Simulation summary

AsCeRh in Pnma by MS2 => formation energy per atom -1.13 eV per atom
orthorhombic Te2W by RPBE (remark: it relaxed far from the starting structure) => formation energy per atom -0.09 eV per atom [measured: formation enthalpy -38 kJ/mol (single crystal, 298.15 K, fluorine combustion calorimetry)]
tolbachite (Cl2Cu) by r2SCAN+D4 => formation energy per atom -0.78 eV per atom [measured: formation enthalpy -220.1 kJ/mol (298 K)]
Be4B in P4/nmm by BEEF-vdW => formation energy per atom -0.01 eV per atom [measured: formation enthalpy -18.8 kcal/mol (298 K)]
SrGe2 in P-3m1 by PBEsol => formation energy per atom -0.54 eV per atom
Fe2VSn in Fm-3m by PBE => formation energy per atom -0.03 eV per atom
Fe5O12Tb3 in Ia-3d by MS2 => formation energy per atom -2.28 eV per atom
CdMoO6Te in P-42_1m by vdW-DF3-opt2 => formation energy per atom -1.65 eV per atom
Ba2O7Si2Zn in C2/c by B3LYP => formation energy per atom -3.00 eV per atom
B2 AlSc in Pm-3m by revPBE => formation energy per atom -0.44 eV per atom
Co2Si in Pnma by r2SCAN+D3 => formation energy per atom -0.36 eV per atom [measured: formation enthalpy -117.2 kJ/mol (298 K)]
alpha-KHF2 in I4/mcm by optB86b-vdW => formation energy per atom -2.38 eV per atom [measured: formation enthalpy -920 kJ/mol (298 K)]
alpha-Mn2O3 in Pbca by r2SCAN => formation energy per atom -2.08 eV per atom [measured: formation enthalpy -958 kJ/mol (orthorhombic)]
CsCl-type TlI in Pm-3m by RPBE => formation energy per atom -0.66 eV per atom [measured: TlI (Cmcm): formation enthalpy -123.8 kJ/mol (298 K)]
AuI3Rb in C2/m by BLYP (remark: it relaxed far from the starting structure) => formation energy per atom -0.75 eV per atom
NaS2Yb in R-3m by PBE => formation energy per atom -1.57 eV per atom